Simulation summary

| Compound | Case | Theory | Average in-plane stress σ2D (+ tensile, − compressive) [N/m] |
|---|---|---|---|
| LaTe3 | isolated sheet, under an in-plane biaxial strain of -1% | GGA-PBE | -1.800 |
| SnSeTe | isolated sheet, under an in-plane biaxial strain of +3.6% | r²SCAN | 2.241 |
| As | isolated sheet, under an in-plane biaxial strain of +2% | DFT-LDA | 1.610 |
| HfZrS4 | isolated sheet, under an in-plane biaxial strain of -3% | r²SCAN | -3.461 |
| InS | sheet, +2.4% biaxial strain in its plane | optB88-vdW | 1.627 |
| HfSiTe | isolated sheet, under an in-plane biaxial strain of +2% | BLYP | 3.305 |
| WMoO6 | isolated sheet, under an in-plane biaxial strain of +1.5% | GGA-PBE | 4.140 |
| WMoSe4 | isolated sheet, under an in-plane biaxial strain of +4.5% | DFT-LDA | 5.761 |